First-principles data

With HSE06 on r2SCAN+rVV10 geometries, we obtain for MoSSe on WSe2 (bilayer, AbA BcB, Se-Mo-S bottom to top) (atomic planes listed from the bottom, A/B/C for anions, layers strained to share one in-plane unit cell) (remark: not checked against measurements) a Γ-point valence band edge referenced to the upper vacuum level of -6.256 eV, a layer 1 character of the valence-band maximum (bottom layer = 1) of 28 %, a layer 2 character of the valence-band maximum (bottom layer = 1) of 72 %, an E_C(K) − E_vac,top of -4.592 eV, a layer 1 contribution to the CBM (layers counted from the bottom) of 0.00 % and a layer 2 contribution to the CBM (layers counted from the bottom) of 100 %.
With rev-vdW-DF2 with spin-orbit coupling, we obtain for a 3-layer stack of MoS2 in AbA BaB AbA stacking (sites lettered from the bottom, anions in capitals) (remark: not checked against measurements) a Γ-point valence band edge referenced to the upper vacuum level of -5.616 eV, a layer 1 character of the valence-band maximum (bottom layer = 1) of 21 %, a layer 2 character of the valence-band maximum (bottom layer = 1) of 59 %, a layer 3 character of the valence-band maximum (bottom layer = 1) of 21 %, a CB edge position (0.53 of the way from the zone centre to K) vs. top vacuum level of -4.557 eV and a layer 1 contribution to the CBM (layers counted from the bottom) of 23 %.
Calculations on 2D NbOCl2 (monolayer, NbOI2 prototype) (at +4% strain along the metal-oxygen chain axis with the other axis held, relaxed from a polar start) with r2SCAN+rVV10 (remark: not checked against measurements) yield a S-point valence band edge referenced to the upper vacuum level of -6.225 eV and an E_C(Y) − E_vac,top of -4.784 eV.
Calculations on a 3-layer stack of α-In2Se3 (fourfold side down) in AbBcA CbBaC AbBcA stacking (stacking order: bottom → top, anions: uppercase) with r2SCAN+rVV10 (remark: not checked against measurements; rough, as the gap is nearly or fully closed) yield a valence band maximum at 0.30 of the way from Γ to M relative to the upper vacuum level of -6.706 eV, a layer 1 character of the valence-band maximum (bottom layer = 1) of 0.00 %, a layer 2 character of the valence-band maximum (bottom layer = 1) of 0.00 %, a layer 3 character of the valence-band maximum (bottom layer = 1) of 100 %, a CBM energy at the Γ point referenced to the top-surface vacuum level of -6.780 eV and a layer 1 contribution to the CBM (layers counted from the bottom) of 0.00 %.
With r2SCAN+rVV10, we obtain for a 5-layer stack of BN in Ab Ca Ac Cb Bc stacking (stacking order: bottom → top, anions: uppercase) (remark: not checked against measurements) a VBM relative to the vacuum level above (at 0.93 of the way from Γ to K) of -5.988 eV, a layer 1 character of the valence-band maximum (bottom layer = 1) of 6 %, a layer 2 character of the valence-band maximum (bottom layer = 1) of 45 %, a layer 3 character of the valence-band maximum (bottom layer = 1) of 43 %, a layer 4 character of the valence-band maximum (bottom layer = 1) of 5 % and a layer 5 character of the valence-band maximum (bottom layer = 1) of 1 %.
With optB86b-vdW, we obtain for the AbA CaC stacking configuration of the H-MoSTe-on-MoSe2 bilayer (S-Mo-Te, S facing MoSe2) (atomic planes listed from the bottom, A/B/C for anions, layers strained to share one in-plane unit cell) (remark: not checked against measurements) an absolute VBM position (referenced to the vacuum above) of -3.849 eV and an energy of the conduction band bottom with the top-side vacuum level set to zero of -3.478 eV.
Calculations on an NbOI2-type monolayer of NbOBr2 (at +4% strain along the halogen-bridged axis with the other axis held, relaxed from a polar start) with PBEsol with spin-orbit coupling (remark: not checked against measurements) yield a valence band maximum relative to the vacuum above (at X) of -5.544 eV and an E_C(Y) − E_vac,top of -4.874 eV.
With rev-vdW-DF2, we obtain for an antiparallel bilayer of Bi2Se3 on InSe in AbbA BaCbA stacking (sites lettered from the bottom, anions in capitals, strained to a common lattice) (remark: not checked against measurements) an absolute VBM position (referenced to the vacuum above) of -5.802 eV and an energy of the conduction band bottom with the top-side vacuum level set to zero of -5.101 eV.
Calculations on multilayer WSe2 (layers: 5, stacking: AbA CaC AcA CbC BcB) (stacking order: bottom → top, anions: uppercase) with r2SCAN+rVV10 (remark: not checked against measurements) yield a Γ-point valence band edge referenced to the upper vacuum level of -5.096 eV, a layer 1 character of the valence-band maximum (bottom layer = 1) of 4 %, a layer 2 character of the valence-band maximum (bottom layer = 1) of 18 %, a layer 3 character of the valence-band maximum (bottom layer = 1) of 34 %, a layer 4 character of the valence-band maximum (bottom layer = 1) of 35 % and a layer 5 character of the valence-band maximum (bottom layer = 1) of 10 %.
With r2SCAN+rVV10, we obtain for 2D GeSe (monolayer, SnS prototype) (armchair strain: -2%, zigzag axis: fixed, ions relaxed, initial structure: polar) (remark: not checked against measurements) a valence band maximum relative to the vacuum above (at 0.78 of the way from Γ to X) of -4.799 eV and a CB edge position (0.80 of the way from the zone centre to Y) vs. top vacuum level of -3.378 eV.
With HSE06 on r2SCAN+rVV10 geometries, we obtain for an antiparallel bilayer of WSi2N4 on MoSi2N4 in AbBcBbA BaAcAaB stacking (sites lettered from the bottom, anions in capitals, strained to a common lattice) (remark: not checked against measurements) a Γ-point valence band edge referenced to the upper vacuum level of -5.561 eV, a layer 1 character of the valence-band maximum (bottom layer = 1) of 3 %, a layer 2 character of the valence-band maximum (bottom layer = 1) of 97 %, an E_C(K) − E_vac,top of -3.501 eV, a layer 1 contribution to the CBM (layers counted from the bottom) of 100 % and a layer 2 contribution to the CBM (layers counted from the bottom) of 0.00 %.
Calculations on a stack of MoS2, WS2 and WS2 (bottom to top) in AbA BcB AbA stacking (atomic planes listed from the bottom, A/B/C for anions, layers strained to share one in-plane unit cell) with DFT (LDA) (remark: not checked against measurements) yield an absolute VBM position (referenced to the vacuum above) of -5.314 eV and an energy of the conduction band bottom with the top-side vacuum level set to zero of -4.313 eV.
Calculations on a 0°-aligned PtSe2-on-SnS2 heterobilayer in the AbC AbC registry (atomic planes listed from the bottom, A/B/C for anions, layers strained to share one in-plane unit cell) with rev-vdW-DF2 (remark: not checked against measurements) yield an absolute VBM position (referenced to the vacuum above) of -5.780 eV and an energy of the conduction band bottom with the top-side vacuum level set to zero of -5.456 eV.
Calculations on a WS2 multilayer with 3 layers ordered AbA, BaB, AbA from bottom to top (stacking order: bottom → top, anions: uppercase) with rev-vdW-DF2 with spin-orbit coupling (remark: not checked against measurements) yield a Γ-point valence band edge referenced to the upper vacuum level of -5.437 eV, a layer 1 character of the valence-band maximum (bottom layer = 1) of 21 %, a layer 2 character of the valence-band maximum (bottom layer = 1) of 58 %, a layer 3 character of the valence-band maximum (bottom layer = 1) of 21 %, a CB edge position (0.53 of the way from the zone centre to K) vs. top vacuum level of -4.306 eV and a layer 1 contribution to the CBM (layers counted from the bottom) of 16 %.
Calculations on 2D SnSe (monolayer, SnS prototype) (biaxial strain of +2%, optimized from a polar starting geometry) with HSE06 on r2SCAN+rVV10 geometries (remark: not checked against measurements) yield a valence band maximum relative to the vacuum above (at 0.78 of the way from Γ to X) of -4.980 eV and a conduction band minimum relative to the vacuum above (at 0.80 of the way from Γ to X) of -3.152 eV.
Calculations on a van der Waals stack of two oppositely oriented ZrSe2 monolayers in the AbC AcB arrangement (stacking order: bottom → top, anions: uppercase) with r2SCAN+rVV10 (remark: not checked against measurements) yield a Γ-point valence band edge referenced to the upper vacuum level of -5.927 eV, a layer 1 character of the valence-band maximum (bottom layer = 1) of 78 %, a layer 2 character of the valence-band maximum (bottom layer = 1) of 22 %, a CBM energy at the M point referenced to the top-surface vacuum level of -5.164 eV, a layer 1 contribution to the CBM (layers counted from the bottom) of 1 % and a layer 2 contribution to the CBM (layers counted from the bottom) of 99 %.
With rev-vdW-DF2, we obtain for a bilayer of GaSe-type In2SSe (Se-In-In-S from the bottom) on InSe in AbbA CbbC stacking (atomic planes listed from the bottom, A/B/C for anions, layers strained to share one in-plane unit cell) (remark: not checked against measurements) an absolute VBM position (referenced to the vacuum above) of -6.098 eV and an energy of the conduction band bottom with the top-side vacuum level set to zero of -5.123 eV.
With rev-vdW-DF2, we obtain for a heterobilayer with GaS on top of polar CuInP2S6 (√3×√3 on 1×1, 30° twist, polar layer lattice-matched by strain, its polarization P directed toward GaS, contact at its Cu-side surface) (remark: not checked against measurements) an absolute VBM position (referenced to the vacuum above) of -6.080 eV and an energy of the conduction band bottom with the top-side vacuum level set to zero of -4.592 eV.
With r2SCAN+rVV10, we obtain for CuInP2S6 (monolayer, structure type CuInP2S6) (biaxial strain ε = +4%, optimized from a polar starting geometry, P↑) (remark: not checked against measurements) a K-point valence band edge referenced to the upper vacuum level of -6.156 eV and a CBM energy at the Γ point referenced to the top-surface vacuum level of -4.523 eV.
With HSE06 on r2SCAN+rVV10 geometries, we obtain for a heterobilayer with BN on top of polar CuBiP2Se6 (√7×√7 on 1×1, 19° twist, polar layer lattice-matched by strain, its polarization P directed toward BN, contact at its Cu-side surface) (remark: not checked against measurements) a valence band maximum relative to the vacuum above (at 0.50 of the way from Γ to M in the supercell's folded zone) of -5.924 eV, a layer 1 character of the valence-band maximum (bottom layer = 1) of 100 %, a layer 2 character of the valence-band maximum (bottom layer = 1) of 0.00 %, an energy of the conduction band bottom at the supercell zone center relative to the top-side vacuum of -3.729 eV, a layer 1 contribution to the CBM (layers counted from the bottom) of 100 % and a layer 2 contribution to the CBM (layers counted from the bottom) of 0.00 %.
Calculations on an antiparallel two-layer stack with ZrSe2 below, SnSe2 above and atomic planes ordered AbC AcB from the bottom up (atomic planes listed from the bottom, A/B/C for anions, layers strained to share one in-plane unit cell) with DFT (LDA) (remark: not checked against measurements) yield an absolute VBM position (referenced to the vacuum above) of -5.672 eV and an energy of the conduction band bottom with the top-side vacuum level set to zero of -5.390 eV.
With DFT (LDA), we obtain for a stack of α-In2Se3-type In2S3 (fourfold side up), α-In2Se3-type In2S3 (fourfold side down) and α-In2Se3-type In2S3 (fourfold side up) (bottom to top) in AcBbA BcCaB CbAaC stacking (sites lettered from the bottom, anions in capitals) (remark: not checked against measurements) an absolute VBM position (referenced to the vacuum above) of -5.474 eV and an energy of the conduction band bottom with the top-side vacuum level set to zero of -4.732 eV.
With DFT (LDA), we obtain for a 3-layer stack of GaSe in AbbA BaaB AbbA stacking (stacking order: bottom → top, anions: uppercase) (remark: not checked against measurements) an absolute VBM position (referenced to the vacuum above) of -5.452 eV and an energy of the conduction band bottom with the top-side vacuum level set to zero of -4.101 eV.
With HSE06 on r2SCAN+rVV10 geometries, we obtain for a bilayer of α-In2Se3-type Ga2S3 (fourfold side up) on α-In2Se3-type Ga2S3 (fourfold side down) in AbBcA BcAaB stacking (stacking order: bottom → top, anions: uppercase) (remark: not checked against measurements) a valence band maximum at 0.31 of the way from Γ to M relative to the upper vacuum level of -5.822 eV, a layer 1 character of the valence-band maximum (bottom layer = 1) of 50 %, a layer 2 character of the valence-band maximum (bottom layer = 1) of 50 %, a conduction-band minimum E_CBM at fractional position 0.92 along Γ→M, with the vacuum level above set to zero of -3.127 eV, a layer 1 contribution to the CBM (layers counted from the bottom) of 50 % and a layer 2 contribution to the CBM (layers counted from the bottom) of 50 %.
Calculations on 1L-GaS on polar 1L-Ga2S3 (α-In2Se3 type) (1×1-on-1×1 heterostructure, misfit strain in the polar layer, its tetrahedral side in contact, its dipole directed toward GaS) with rev-vdW-DF2 with spin-orbit coupling (remark: not checked against measurements) yield a valence band maximum at 0.31 of the way from Γ to M relative to the upper vacuum level of -5.512 eV, a layer 1 character of the valence-band maximum (bottom layer = 1) of 100 %, a layer 2 character of the valence-band maximum (bottom layer = 1) of 0.00 %, a CBM energy at the Γ point referenced to the top-surface vacuum level of -4.051 eV, a layer 1 contribution to the CBM (layers counted from the bottom) of 32 % and a layer 2 contribution to the CBM (layers counted from the bottom) of 68 %.
With optB86b-vdW, we obtain for a 4-layer stack of InSe in AbbA BccB CbbC BaaB stacking (stacking order: bottom → top, anions: uppercase) (remark: not checked against measurements) an absolute VBM position (referenced to the vacuum above) of -5.624 eV and an energy of the conduction band bottom with the top-side vacuum level set to zero of -4.937 eV.
With DFT (LDA), we obtain for a bilayer of H-WSTe (Te-W-S from the bottom) on WSe2 in AbA BcB stacking (atomic planes listed from the bottom, A/B/C for anions, layers strained to share one in-plane unit cell) (remark: not checked against measurements) an absolute VBM position (referenced to the vacuum above) of -6.038 eV and an energy of the conduction band bottom with the top-side vacuum level set to zero of -5.086 eV.
Calculations on two-layer SnSe2 in parallel orientation (bottom layer AbC, top layer BcA) (stacking order: bottom → top, anions: uppercase) with rev-vdW-DF2 (remark: not checked against measurements) yield an absolute VBM position (referenced to the vacuum above) of -6.116 eV and an energy of the conduction band bottom with the top-side vacuum level set to zero of -5.718 eV.
Calculations on 1L-PtS2 on polar 1L-Ga2S3 (α-In2Se3 type) (cells: 1×1 on 1×1, strained to fit: polar layer, polar-layer dipole: away from PtS2, contact side: sixfold (CN = 6)) with optB86b-vdW (remark: not checked against measurements) yield an absolute VBM position (referenced to the vacuum above) of -6.364 eV and an energy of the conduction band bottom with the top-side vacuum level set to zero of -5.222 eV.
Calculations on a stack of WSe2, MoSe2 and WSe2 (bottom to top) in AbA CaC AbA stacking (sites lettered from the bottom, anions in capitals, strained to a common lattice) with r2SCAN+rVV10 (remark: not checked against measurements) yield a Γ-point valence band edge referenced to the upper vacuum level of -5.222 eV, a layer 1 character of the valence-band maximum (bottom layer = 1) of 25 %, a layer 2 character of the valence-band maximum (bottom layer = 1) of 49 %, a layer 3 character of the valence-band maximum (bottom layer = 1) of 25 %, an E_C(K) − E_vac,top of -4.017 eV and a layer 1 contribution to the CBM (layers counted from the bottom) of 0.00 %.
With rev-vdW-DF2 with spin-orbit coupling, we obtain for two-layer PtS2 in parallel orientation (bottom layer AbC, top layer BcA) (stacking order: bottom → top, anions: uppercase) (remark: not checked against measurements) a VBM relative to the vacuum level above (at 0.27 of the way from Γ to K) of -6.129 eV, a layer 1 character of the valence-band maximum (bottom layer = 1) of 50 %, a layer 2 character of the valence-band maximum (bottom layer = 1) of 50 %, a conduction-band minimum E_CBM at fractional position 0.50 along Γ→M, with the vacuum level above set to zero of -4.938 eV, a layer 1 contribution to the CBM (layers counted from the bottom) of 50 % and a layer 2 contribution to the CBM (layers counted from the bottom) of 50 %.
With r2SCAN+rVV10, we obtain for a heterobilayer with MoSe2 on top of polar CuBiP2Se6 ((2×2) on (1×1), polar sheet strained to be commensurate, its out-of-plane polarisation away from the MoSe2 stacked on its non-Cu side) (remark: not checked against measurements) a valence band maximum relative to the vacuum above (at K in the supercell's folded zone) of -5.579 eV, a layer 1 character of the valence-band maximum (bottom layer = 1) of 0.00 %, a layer 2 character of the valence-band maximum (bottom layer = 1) of 100 %, an energy of the conduction band bottom at the supercell zone center relative to the top-side vacuum of -4.383 eV, a layer 1 contribution to the CBM (layers counted from the bottom) of 98 % and a layer 2 contribution to the CBM (layers counted from the bottom) of 2 %.